compound	method	remark	result
monoclinic MoO₂(010)/TeO₃(0001)	r2SCAN+rVV10 with HSE06 band edges	this method failed a lab check: a barrier's change between two metals on one substrate	electron barrier -0.29 eV; hole barrier 3.44 eV
PtSeTe/HfS₂ bilayer	HSE06 with r2SCAN's spin-orbit shift	unreliable, as it has next to no gap	calculated lower sheet's gap 2.007 eV; calculated upper sheet's gap 1.131 eV